DFT results

At the RPA@r2SCAN level, V6RuCo (Pm-3) shows a ΔHf of -0.21 eV/atom.